MnFeGe (#59), under 2 GPa
functional: r2SCAN
calculated bandgap energy: 0.0 eV